At the HISS + one-dimensional multiphonon theory with HSE06 coupling level, Hf on In's site next to a vacancy of O in InGaZnO4 (P2/m) (with its cations ordered, on the In site with 6 O neighbours at a mean 2.19 Å and the O site with 1 Ga + 3 In neighbours at a mean 2.15 Å, net spin 0 μB at charge +3 and 1 μB at charge +2) (remark: one charge is never the lowest (negative U); the pair isn't bound at some charges; from an extrapolated curve; near or past the s-wave limit, so it only shows fast capture; such values missed their lab check badly, and real capture can be far faster) shows an electron-capture cross section of the +3 charge state at 300 K, direct multiphonon process of 3.1e-12 cm².

According to r²SCAN, a Zn atom (neighbours O at 1.95, 2.10 and 2.16 Å; nearest metal Ga at 2.85 Å; 3.02 Å from the defect) with the most spin in its sphere at an O vacancy holding one H (charge 0; as H on metal; the missing O was bonded to 1 Ga and 3 Zn; nearest metals Ga at 1.8 Å, Zn at 2.1 Å, Zn at 2.2 Å, Zn at 3.0 Å and Ga at 3.3 Å) in amorphous Ga-Zn oxide (Ga:Zn = 1:2) (remark: a learned potential made the glass; this form is never the stable one in HSE06) has a s-orbital spin population in the atom's PAW sphere of 0.148 electrons, a spin-up minus spin-down p occupancy of the atom's PAW sphere of 0.073 electrons and a d contribution to the atomic spin moment inside the PAW sphere of -0.011 electrons.

At the r²SCAN level, Mo (Im-3m) (under a constant hydrostatic pressure of 4 GPa) shows a unit-cell parameter a of 3.136 Å. When Mo (bcc, Im-3m) at ambient pressure is measured, a = 3.147 Å (high-purity compact metal).

At the ωB97M-V//r2SCAN+rVV10 level, AlMe2Cl adsorbed on hydroxylated α-Al2O3(1-102), with 4.1 terminal OH and 4.1 bridging OH per nm² (molecularly adsorbed at 0.82 per nm²) (remark: not checked against measurements; counts from the monomer, though the vapour can be largely dimers) shows a ΔE_ads (negative means binding) of -2.43 eV.

According to harmonic transition-state theory on r2SCAN+rVV10//rev-vdW-DF2, the reaction Rh(PF3)3* → Rh(PF3)2* + PF3* on Si-terminated MnP-type RhSi(011) (axes b < a < c) (remark: the same calculation in rev-vdW-DF2 missed its lab check on barriers) has a log10 kf(200 °C) in s⁻¹ of 4.3, a log10 kf(300 °C) in s⁻¹ of 5.7, a log10 kf(400 °C) in s⁻¹ of 6.7 and a log₁₀(k_−1/s⁻¹), reverse step, per site with θ = 1 for each reacting adsorbate, T = 300 °C of 2.9.

At the r²SCAN level, an In atom (bonded to 6 O; 3.47 Å from the defect) at interstitial H (charge -1; as H on metal; nearest metals Ga at 1.7 Å, In at 1.7 Å, Ga at 2.6 Å, In at 2.9 Å and In at 3.4 Å) in amorphous ternary oxide containing indium and gallium in a mole ratio of 3 to 1 (remark: not checked against measurements; a learned potential made the glass; usually not the lowest form at this charge; includes a lasting rearrangement of the glass; without the cell's charged background, about 0.2 eV higher per unit of positive charge; with the core hole its sign may differ) shows an In 1s binding energy shift without final-state effects, relative to the In average in the defect-free film of 0.13 eV and an In 1s binding energy shift without final-state effects, relative to the same atom in the absence of the defect of 0.00 eV.

According to r2SCAN-D4//ωB97X-D3(BJ), the reaction Co(SiH3)(CO)2(g) + e⁻ → Co(SiH3)(CO)⁺(g) + CO(g) + 2e⁻ (remark: not checked against measurements; a ground state's spin is unsure) has a thermodynamic energy threshold E_thr at 0 K of 8.80 eV.

According to r2SCAN + T-matrix and Boltzmann transport, Ti on In's site in zinc-blende InAs (F-43m) (charge +1, no free-carrier scattering, 1e20 defects/cm³) (remark: this method missed its lab check on dopants that give free carriers; the host's gap nearly or wholly closes in this functional) has a mean rate of pure mass-difference scattering of phonons by defects at 0.5 THz of 0.021 ns⁻¹, a mean rate of pure mass-difference scattering of phonons by defects at 1 THz of 0.48 ns⁻¹, a mean rate of pure mass-difference scattering of phonons by defects at 1.5 THz of 5.9 ns⁻¹ and a mean rate of pure mass-difference scattering of phonons by defects at 2 THz of 25 ns⁻¹.

According to optB88-vdW//rev-vdW-DF2, the reaction ScBr* → Sc* + Br* on Al/Sc-terminated Al3Sc(111) precovered with 13.8 Al per nm² (1.16 nm² cell) (remark: this method puts whole depositions too far uphill) has a ΔE of reaction with adsorbates at infinite separation of 1.15 eV.

At the ωB97M-V//PBE0-D3(BJ) in PySCF level, the gas-phase reaction GeCl4 + NH3 → GeCl3(NH2) + HCl (remark: not checked against measurements) shows an enthalpy change of the reaction at 298 K of 36.5 kJ/mol.

According to HSE06, W-site Au in free-standing 2H-WSe2 single layer (remark: the spin is unsure; such sites, shapes and spins missed their lab check) has a total spin magnetisation (q = -1) of 2 μB.

According to r²SCAN, substitutional Sb in cubic diamond (C) (net charge +1 e) has a diagonal element of the isotropic on-site force-constant matrix of Sb of 60.6 eV/Å².

At the r2SCAN+rVV10 level, the reaction Ru(C5H5)* + H2 → RuH* + CpH on hydroxylated monoclinic ZrO2(-111), with 4.5 bridging OH per nm², carrying the product of O-H* + RuCp2 → O-Ru(C5H5)* + CpH (1.33 nm² periodic slab model) (remark: the precursor's own reaction is doubtful) shows a Bader charge of the reacting Ru atom at the transition state of 1.09 e.

According to transition-state theory on rev-vdW-DF2//r2SCAN+rVV10 (no better than guessing on published processes), the initial uptake of tricarbonyl(trimethylenemethane)ruthenium after the inhibitor N,N-dimethylaniline (100 Pa; a layer with a one-molecule gap in each cell wherever it stays) on bare Ru(0001) versus methylated amorphous SiO2 (a model of SiOCH), with 2.8 Si-CH3 and 1.4 OH per nm² (precursor at 10 Pa) (remark: this method missed its lab check on sticking probabilities; first steps on ideal surfaces, not a film's selectivity; one patch of a glass that a learned potential made; the limits are for a further step that takes 1 s or no time; the slab may have a lower form; this approach missed its lab check on selectivity; uptake on Ru(0001) may be too high; uptake on SiOCH may be too low) has a lower bound on the orders of magnitude by which uptake is faster on Ru(0001) than on SiOCH at 250 °C of 9.9, a lower bound on the orders of magnitude by which uptake is faster on Ru(0001) than on SiOCH at 350 °C of 9.0, an upper limit of log10 of the uptake rate on Ru(0001) over that on SiOCH at 250 °C of 12.3 and an upper limit of log10 of the uptake rate on Ru(0001) over that on SiOCH at 350 °C of 13.1.

According to r2SCAN+rVV10, one H2O molecule in C96H54 model of a-C:H at 36 at% H (remark: not checked against measurements; the glass is a bond-switching model; for the intact gas, which may also react with the glass) has a median permeation barrier over 5 cells (highest point on the lowest-barrier path through the glass, relative to the free gas) of 0.95 eV, a zero-point-corrected permeation barrier (maximum along the most favorable pathway through the glass, referenced to the isolated gas-phase species, median of 5 simulation cells) of 1.03 eV, an overall diffusion barrier along the optimal minimum-energy path (MEP) through the glass, referenced to the lowest-energy site (5-cell median) of 1.41 eV and an E_diff incl. ZPE (top of easiest path through the glass vs. lowest site, median of 5 cells) of 1.43 eV.

At the r2SCAN-D4//ωB97X-D3(BJ) level, the gas-phase dissociative electron attachment e⁻ + CdS → Cd + S⁻ (remark: not checked against measurements) shows a thermodynamic energy threshold E_thr at 0 K of -0.96 eV.